Compound; Symmetry; Method; Result
Co₄Ni₇Pt; P-1; r2SCAN + spin-orbit coupling; "orbital moments (spins along [−0.25 1 0.29], Pt) 0.104 μB; orbital moments (spins along [1 0.61 −0.87], Pt) 0.102 μB"
K₃Sr₂RuO₆; C2/m; r2SCAN + spin-orbit coupling; "orbital moments (spins along [103], Ru) -0.017 μB; orbital moments (spins along b, Ru) -0.016 μB"
Ca₂TaVO₆; P-1; r2SCAN + spin-orbit coupling; "orbital moments (spins along [1 −0.85 −0.13], V) -0.053 μB; orbital moments (spins along [0.71 1 −0.19], V) -0.049 μB"
Fe2Pd3; Cmcm; r2SCAN + spin-orbit coupling; "orbital moments (spins along a, Fe) 0.062 μB; orbital moments (spins along b, Fe) 0.055 μB"
Sc₂CoNiC; P4/mmm; r2SCAN + spin-orbit coupling; orbital moments (spins along a, C) 0.002 μB
Fe2Pd8Te; C2/m; r2SCAN + spin-orbit coupling; "orbital moments (spins along [−0.07 0 1], Fe) 0.052 μB; orbital moments (spins along b, Fe) 0.052 μB"
Fe₅Pt₄; I4/mmm; r2SCAN + spin-orbit coupling; "orbital moments (spins along c, Pt) 0.067 μB; orbital moments (spins along a, Pt) 0.083 μB"
Ti₂FePt₉; P4/mmm; r2SCAN + spin-orbit coupling; "orbital moments (spins along a, Fe) 0.056 μB; orbital moments (spins along c, Fe) 0.054 μB"
MnFeB₂; Pmn2₁; r2SCAN + spin-orbit coupling; "orbital moments (spins along a, Mn) 0.015 μB; orbital moments (spins along a, Fe) 0.034 μB; orbital moments (spins along b, Mn) 0.019 μB; orbital moments (spins along b, Fe) 0.040 μB"
CoPtCu; P4/nmm; r2SCAN + spin-orbit coupling; "orbital moments (spins along c, Co) 0.079 μB; orbital moments (spins along c, Pt) 0.053 μB; orbital moments (spins along a, Co) 0.055 μB; orbital moments (spins along a, Pt) 0.070 μB"
ordered Zr₀.₅Ti₀.₅Mn; P4/mmm; r2SCAN + spin-orbit coupling; "orbital moments (spins along c, Zr) -0.031 μB; orbital moments (spins along c, Mn) 0.003 μB; orbital moments (spins along a, Zr) -0.022 μB; orbital moments (spins along a, Ti) -0.016 μB; orbital moments (spins along a, Mn) 0.001 μB"
SrMnRuP₂; I-4m2; r2SCAN + spin-orbit coupling; "orbital moments (spins along [0.12 0 1], Mn) 0.021 μB; orbital moments (spins along [0.12 0 1], Ru) 0.001 μB; orbital moments (spins along b, Mn) 0.025 μB"
Ni5Rh2Pt2; C2/m; r2SCAN + spin-orbit coupling; "orbital moments (spins along [1 0 0.56], Rh) 0.044 μB; orbital moments (spins along [1 0 0.56], Pt) 0.114 μB; orbital moments (spins along b, Rh) 0.065 μB; orbital moments (spins along b, Pt) 0.112 μB"
Ru₂FeGa; P4/mmm; r2SCAN + spin-orbit coupling; "orbital moments (spins along c, Ru) 0.010 μB; orbital moments (spins along c, Fe) 0.060 μB; orbital moments (spins along a, Ru) 0.001 μB; orbital moments (spins along a, Fe) 0.057 μB"
Y₂CoPd; P4/mmm; r2SCAN + spin-orbit coupling; "orbital moments (spins along c, Y) -0.006 μB; orbital moments (spins along a, Y) -0.005 μB"
LaCo₂Al; P6₃/mmc; r2SCAN + spin-orbit coupling; "orbital moments (spins along c, La) 0.007 μB; orbital moments (spins along c, Al) -0.003 μB; orbital moments (spins along a, La) -0.015 μB; orbital moments (spins along a, Al) 0.002 μB"